When orthorhombic O10 Sn3 Ti2(010) surface (space group Cmm2, #35) is calculated with PET-MAD, the non-dissociative H₂O adsorption energy for structures optimised and evaluated with a machine-learning interatomic potential is -1.06 eV. We ran PET-MAD on orthorhombic Al1 Ba1 Pt2(001) surface (space group Pmmn, #59) and found that its non-dissociative H₂O adsorption energy for structures optimised and evaluated with a machine-learning interatomic potential is -1.00 eV. We ran PET-MAD on rhombohedral Al1 Cd1 S1 Sb1(11-20) surface (space group R3m, #160) and found that its non-dissociative H₂O adsorption energy for structures optimised and evaluated with a machine-learning interatomic potential is -1.07 eV. When cubic Ga1 N1 Ti3(100) surface (space group Pm-3m, #221) is calculated with PET-MAD, the non-dissociative H₂O adsorption energy for structures optimised and evaluated with a machine-learning interatomic potential is -0.97 eV.